LaCuS2 (No. 14), Zr_La
functional: r2SCAN with HSE06 band edges
remark: further charges may be stable
E(+1/0) - E_VBM: 1.66 eV
E_CBM - E(+1/0): 0.53 eV

AlN, Sn_Al
functional: HSE06
metastable E(+1/0) - E_VBM: 4.70 eV
metastable E_CBM - E(+1/0): 0.90 eV
metastable E(0/−1) - E_VBM: 4.34 eV
metastable E_CBM - E(0/−1): 1.26 eV

Ca11InSb9 (No. 45), (1 0 0) facet, top layer 2 Ca, then Sb
functional: r2SCAN+rVV10
offset of the empty surface band minimum below the bulk CBM: 0.30 eV
average surface stress (f_xx + f_yy)/2 (positive in tension): -0.2 N/m

beta-SbO2 (C2/c), (11-1) surface, ending in O (out of SbO) over Sb (out of SbO) and O
functional: r²SCAN
O surface-atom displacement along the outward normal, referenced to the slab center: -0.02 Å

Sr2Bi2O5 (No. 11), Sr_Bi, Wyckoff position 2e at (0.62, 0.25, 0.04)
functional: HSE06
E(+2/+1) - E_VBM: 0.51 eV
E_CBM - E(+2/+1): 2.71 eV
E(+1/−1) - E_VBM: 1.16 eV
E_CBM - E(+1/−1): 2.05 eV

HfS3 (No. 11), As_S, Wyckoff position 2e at (0.03, 0.25, 0.83)
functional: r2SCAN+rVV10 with HSE06 band edges
zero-phonon line energy E_ZPL for capture of a hole by the defect with charge -1: 1.32 eV
E_rel (h⁺ capture at q = -1): 0.30 eV
mean phonon energy E_ph for capture of a hole by the -1 charge state: 27 meV
Huang–Rhys factor S (lower bound, hole capture, q = -1): 11.3
classical barrier ΔE_b for non-radiative hole capture in the -1 charge state: 0.87 eV
emission peak energy for radiative hole capture in charge state -1: 1.02 eV

Ba3Si2B6O16 (No. 2), (0 1 1) facet, top layer a half-occupied layer of Ba, then B, from the bulk band edges
functional: HSE06
electron affinity: -1.4 eV

defect chalcopyrite MnGa2Se4, (1 0 0) facet, top layer a half-occupied layer of Se, then MnGa2, from the bulk band edges
functional: HSE06
VBM depth below vacuum: 7.0 eV

wurtz-stannite Cu2MgSiS4, v_S (q = 0), Wyckoff 2a, (x, y, z) = (0, 0.36, 0.89), S-rich chemical potentials
functional: r²SCAN
formation energy: 3.3 eV

Ni(O2)2F2 (No. 29), (1 1 0) facet, top layer O, then O and O
functional: r2SCAN+rVV10
on-site magnetic moment μ of the outermost O atoms: 0.48 μB
on-site magnetic moment μ of the outermost Ni atoms: 1.40 μB

Ca3B2N4 (No. 58), Si_B, 8h site at (0.24, 0.0, 0.26), under the most favorable growth conditions for the defect
functional: r2SCAN with HSE06 band edges
remark: further charges may be stable
defect formation energy E^f for a mid-gap Fermi level: 1.95 eV

ZnInGeAs3 (Cm), Sb on Ge's site
functional: r2SCAN+rVV10 with HSE06 band edges
E(+1/0) - E_VBM: 0.30 eV
E_CBM - E(+1/0): 0.00 eV

M'-LuTaO4, Ta_i
functional: DD-RSH-CAM
E(+2/+1) - E_VBM: 4.60 eV
E_CBM - E(+2/+1): 2.35 eV
E(+1/0) - E_VBM: 5.13 eV
E_CBM - E(+1/0): 1.82 eV
E(0/−1) - E_VBM: 5.47 eV
E_CBM - E(0/−1): 1.48 eV

CdZnSe2 (No. 156), (10-10) facet, top layer CdSe, then ZnSe, from the bulk band edges
functional: HSE06
electron affinity: 4.2 eV

Sr2ZnAsP (No. 36), (1 3 0) facet, top layer Sr, then Zn, from the bulk band edges
functional: HSE06
VBM depth below vacuum: 3.1 eV

SrCu2Ga5 (No. 71), (0 1 1) facet, top layer Sr, then Ga
functional: r²SCAN
E_vac − E_F: 2.3 eV

Sc2In4O9 (No. 165), v_In, Wyckoff position 4d (1/3, 2/3, 0.02)
functional: r2SCAN with HSE06 band edges
remark: further charges may be stable
emission bandwidth at room temperature for electron capture by a center of charge -2: 0.67 eV

Li2Pt(IO3)6 (No. 143), N_O, 3d site at (0.53, 0.39, 0.32)
functional: r2SCAN with HSE06 band edges
E(0/−1) - E_VBM: 2.23 eV
E_CBM - E(0/−1): 1.31 eV

MgO (Fm-3m), B on Mg's site next to Ti on Mg's site
functional: PBE0
remark: B_Mg–Ti_Mg can rearrange into a lower defect
E(+3/+2) - E_VBM: 3.41 eV
E(+2/+1) - E_VBM: 5.27 eV
E(+1/0) - E_VBM: 6.10 eV
E(0/−1) - E_VBM: 6.17 eV

AlAs, silver hopping between interstitial positions, 1+ charge state
functional: r²SCAN
3D migration barrier: 0.30 eV

GaAl3P4 (No. 215), (1 1 0) facet, top layer Al2P2, then GaAlP2 and, on the other side, top layer GaAlP2, then Al2P2
functional: r²SCAN
γ_avg: 1.01 J/m²
offset of the empty surface band minimum below the bulk CBM: 0.41 eV
mean tensile surface stress τ (in-plane average): 0.6 N/m

Ba3LaPt2O9 (C2/c), (100) surface, ending in 2 O over O
functional: r²SCAN
average surface stress (f_xx + f_yy)/2 (positive in tension): -0.3 N/m

KSi2P3 (C2/c), Ba on K's site, site 8f at 0.17 0.44 0.43
functional: HSE06
remark: further charges may be stable
E(+1/0) - E_VBM: 1.64 eV
E_CBM - E(+1/0): 0.04 eV

Ca2BiO2(AsO4) (No. 36), O_i, at the defect's most favorable μ limit
functional: r2SCAN with HSE06 band edges
remark: further charges may be stable
defect formation energy at the valence band maximum (q = +1): 1.67 eV
defect formation energy at the valence band maximum (q = 0): 2.30 eV
defect formation energy at the valence band maximum (q = -1): 4.20 eV
defect formation energy at the valence band maximum (q = -2): 5.73 eV

wurtzstannite Cu2HgGeS4, F_S, 4b position, fractional coordinates 0.23, 0.84, 0.14, optimal growth conditions for forming the defect
functional: r2SCAN with HSE06 band edges
defect formation energy at the valence band maximum (q = +1): 0.37 eV
defect formation energy at the valence band maximum (q = -1): 2.40 eV
defect formation energy at the valence band maximum (q = -2): 4.01 eV

Cu2CdSiSe2S2 (No. 5), copper hopping between interstitial positions, ion charge: 1, path: the easiest
functional: r2SCAN on a learned potential's paths
E_mig: 0.27 eV

Sc2Ge0.7Si1.3O7 (No. 12), randomly substituted solid solution
functional: HSE06
calculated band gap including spin-orbit coupling: 6.42 eV
calculated smallest direct gap: 6.61 eV
calculated band-gap bowing: 0.07 eV

Pd2B (No. 58), v_Pd (q = 0), under palladium-rich conditions
functional: r²SCAN
formation energy: 2.2 eV

cubic Bi2Sn2O7, (1 0 0) facet, top layer a half-occupied layer of Bi2Sn2, then O
functional: r²SCAN
surface formation energy: 1.5 J/m²

CaAgP (No. 189), Sr_Ag, at the defect's most favorable μ limit
functional: r2SCAN with HSE06 band edges
defect formation energy at the valence band maximum (q = +1): 1.85 eV
defect formation energy at the valence band maximum (q = 0): 1.99 eV

SrSi7N10 (Pc), interstitial N
functional: r2SCAN with HSE06 band edges
number of unpaired electrons in the +2 charge state: 1
number of unpaired electrons in the +1 charge state: 0.00
number of unpaired electrons in the 0 charge state: 1
number of unpaired electrons in the -1 charge state: 0.00
number of unpaired electrons in the -3 charge state: 0.00

Ca4Al2Si2O11 (C2), Al on Si's site
functional: r2SCAN with HSE06 band edges
remark: further charges may be stable
number of unpaired electrons in the 0 charge state: 1
number of unpaired electrons in the -1 charge state: 0.00